DFT results

| compound | theory | shortest Ni–O bond length [Å] | shortest Tl–O bond length [Å] |
|---|---|---|---|
| perovskite thallium nickelate | r2SCAN+U | 1.90 | 2.22 |